First-principles data

HISS predicts that a P atom occupying a Hf lattice site in baddeleyite-type hafnium oxide (overall spin moment 1 μB when the defect charge is 0, 0 μB when it is -1) (remark: one charge is never the lowest (negative U); such values missed their lab check) has a vertical emission energy for recombination of a conduction band electron with the defect in charge state 0 of 1.76 eV and an E_abs for electron photoemission to the conduction band from q = -1 (vertical) of 4.67 eV.

HSE06 hybrid DFT gives interstitial Fe in beta-Si3N4 in P63/m (net spin 2 μB at charge 0 and 3 μB at charge -1, in a metastable form at charge 0) (remark: a lower electronic state was found; such energies were too low in their lab check) a vertical emission energy for recombination of a conduction band electron with the defect in charge state 0 of 2.16 eV, an E_abs for electron photoemission to the conduction band from q = -1 (vertical) of 4.04 eV, a vertical PL energy, valence band hole captured by the defect at q = -1 of 1.72 eV and a vertical valence-band-to-defect transition energy, initial charge 0 of 3.60 eV.

DD-r2SCAN gives a Nb atom occupying a Si lattice site in 4H-silicon carbide (Si(k) site, total magnetization 0 μ_B (q = +1) and 1 μ_B (q = 0)) (remark: such values missed their lab check) a vertical emission energy for recombination of a conduction band electron with the defect in charge state +1 of 0.94 eV, an E_abs for electron photoemission to the conduction band from q = 0 (vertical) of 1.66 eV, a vertical PL energy, valence band hole captured by the defect at q = 0 of 1.84 eV and a vertical valence-band-to-defect transition energy, initial charge +1 of 2.57 eV.

r2SCAN meta-GGA gives Se on O's site in alpha-quartz SiO2 in P3221 (net spin 1 μB at charge +1 and 0 μB at charge 0) (remark: such energies were too low in their lab check) a vertical emission energy for recombination of a conduction band electron with the defect in charge state +1 of 4.32 eV, an E_abs for electron photoemission to the conduction band from q = 0 (vertical) of 6.22 eV, a vertical PL energy, valence band hole captured by the defect at q = 0 of 0.39 eV and a vertical valence-band-to-defect transition energy, initial charge +1 of 2.29 eV.